With r²SCAN+rVV10, we obtain for Bi2In2Au2Pt [C2/m] a principal component of the electric field gradient at the indium site of 17.3 ×10²¹ V/m², a quadrupole asymmetry parameter for indium of 0.31, a magnitude of the In quadrupole coupling constant of 323 MHz, a highest zero-field quadrupole resonance frequency of the In nuclei of 53.5 MHz, a principal component of the electric field gradient at the bismuth site of -21.3 ×10²¹ V/m² and a quadrupole asymmetry parameter for bismuth of 0.14.
Calculations on CsBiF4 [Cmcm] with r²SCAN shifted to the HSE06 gap yield a photon energy at which the direct absorption coefficient reaches 1 μm⁻¹ of 4.66 eV, a calculated E_onset − E_g of 0.00 eV, a photon energy at which the direct absorption coefficient reaches 10 μm⁻¹ of 5.60 eV, an optical absorption coefficient for vertical transitions at a wavelength of 589 nm of 0.00 per μm and a theoretical maximum power conversion efficiency of a 0.5 μm thick solar cell from direct absorption of 0.0 %.
With r²SCAN, we obtain for PtNi4V [F-43m] a saturation magnetization of 0.17 T and a spin polarization P at the Fermi energy of -15 %.
Calculations on PdNiSrAs2 [I4/mmm] with r²SCAN yield a density of states at the Fermi energy of 0.45 per eV per atom.
With r²SCAN+rVV10, we obtain for Bi2GaLa5 [Pbam] a principal component of the electric field gradient at the gallium site of 4.77 ×10²¹ V/m², a quadrupole asymmetry parameter for gallium of 0.70, a magnitude of the Ga quadrupole coupling constant of 19.7 MHz, a highest zero-field quadrupole resonance frequency of the Ga nuclei of 10.6 MHz, a principal component of the electric field gradient at the bismuth site of -8.34 ×10²¹ V/m² and a quadrupole asymmetry parameter for bismuth of 0.31.
With HSE, we obtain for YCe3N4 [Cmmm] a calculated VBM–CBM gap of 0.00 eV.
With r²SCAN+rVV10, we obtain for HoPrSe3 [Cmcm] a mean Bader effective charge Q_B of Pr of 1.89 e, a mean Bader effective charge Q_B of Ho of 1.88 e and a mean Bader effective charge Q_B of Se of -1.26 e.
Calculations on Hf6GeBi2 [P-62m] with r²SCAN yield an ε′(633 nm) of 6.4 and an imaginary part of the dielectric constant at a wavelength of 633 nm of 30.